The Be_Ga–V_As complex in zinc blende gallium arsenide [F-43m, #216] (ground-state configuration in each charge state) was studied in HSE, where its relaxation volume in charge state 0 equals -18.9 Å³, its (dE_f/dε_∥)_min over orientations, (001) biaxial strain, tension positive, q = 0 equals 68 meV/%, its upper bound over defect orientations of the formation energy change per unit tensile biaxial strain in the (001) plane, defect charge 0 equals 157 meV/%, its dE_f/dε for uniaxial stress ∥ [110] (ε > 0 in tension, q = 0, min. over orientations) equals 10 meV/% and its dE_f/dε for uniaxial stress ∥ [110] (ε > 0 in tension, q = 0, max. over orientations) equals 143 meV/%.
Within rev-vdW-DF2, TaI5 adsorbed on Al-terminated Al3Ta(110) precovered with 17.2 H per nm² (1.4 nm² cell) (remark: the surface itself rearranges; it may split as it lands; the search may have missed a lower arrangement of the layer; may include a further rebuilding of the surface) is found to have a total net Bader charge summed over the adsorbate atoms of -0.35 e, an adsorption-induced work function change of 0.24 eV and a highest harmonic wavenumber of the adsorbate of 198 cm^-1.
An ordered monolayer of the sulfonic acid C8H18O3S (R-SO3H → RSO3* + H*, R = octyl, H* on a surface anion) on uncovered (110) surface of GeO2 with the rutile structure (coverage 3.74 molecules nm⁻², 2 per surface cell) was studied in optB88-vdW on rev-vdW-DF2 geometries (remark: not checked against measurements; sensitive to the slab's thickness), where its monolayer formation energy per molecule from the uncoated substrate and the vapor (negative values favorable) equals -2.93 eV.
substitutional antimony on an tungsten site in a-W39Si23N38 (mean across local environments, one per site) was studied in RPBE on r2SCAN geometries (remark: not checked against measurements; a learned potential made the glass; some hops end in hardly any well; sites were chosen for an easy hop of the host's atom), where its vacancy exchange barrier with a neighboring W vacancy equals 1.40 eV.
H2O* → OH* + H* on Rh(111) with 1.3 hfac ligands per nm² preadsorbed (1.57 nm² cell, hfac: hexafluoroacetylacetonate) was studied in r2SCAN+rVV10//rev-vdW-DF2 (remark: the same calculation in rev-vdW-DF2 missed its lab check on clean surfaces' barriers; the slab's lower magnetic state isn't used), where its barrier height from the adsorbed reactant to the transition state equals 1.36 eV and its reverse barrier referenced to the products adsorbed separately equals 1.05 eV.
An In atom (bonded to 6 O; 3.78 Å from the defect) at interstitial H (charge -1; as a hydroxyl; nearest metals In at 2.7 Å, In at 2.8 Å, In at 2.8 Å, In at 3.0 Å and In at 3.0 Å) in amorphous In-Ga-Zn oxide (In:Ga:Zn = 10:1:1) was studied in r²SCAN (remark: such values missed their lab check, which had only other elements; a learned potential made the glass; metals trap two of the electrons, and in HSE06 such forms are almost never as stable as charge +1; includes a lasting rearrangement of the glass), where its C_Q(¹¹⁵In) equals 359 MHz and its quadrupolar asymmetry parameter ηQ equals 0.20.
Within r²SCAN, an O atom (bonded to 2 Ga and 2 Zn; to 2 Ga and 1 Zn without the defect; 3.75 Å from the defect) at interstitial H (charge -1; as H on metal; nearest metals Ga at 1.5 Å, Zn at 2.1 Å, Ga at 2.7 Å, Zn at 2.9 Å and Ga at 3.1 Å) in amorphous GaZnO_x (Ga/Zn = 1/1) (remark: not checked against measurements; a learned potential made the glass; usually not the lowest form at this charge; includes a lasting rearrangement of the glass; without the cell's charged background, about 0.2 eV higher per unit of positive charge; with the core hole its sign may differ) is found to have an initial-state O 1s core-level shift (CLS) from the mean O binding energy in the defect-free film of 0.58 eV and an initial-state O 1s core-level binding energy shift relative to the same atom in the defect-free structure of 0.48 eV.
Within PBEsol ΔSCF on HSE06 geometries, an N atom (bonded to 1 Al at 1.89 Å and 3 Ga at 1.95 to 1.96 Å; 3.2 Å from the defect's centre; 1.0 Å into the Al0.25Ga0.75N from the interface at the Ga face (0001) of GaN) at an N vacancy (charge 0; spin moment 1 μB; 1.6 Å into the GaN from the interface at the Ga face (0001) of GaN) in a stack of pseudomorphic Al0.25Ga0.75N on GaN(0001) (remark: atoms' shifts narrowly missed their lab check; one small model of the interface; the alloy is an ordered stand-in) is found to have a N 1s binding-energy shift excluding final-state screening, vs. the same atom with no defect of -0.01 eV and a final-state contribution to the N 1s core-level shift relative to the same atom without the defect of -0.18 eV.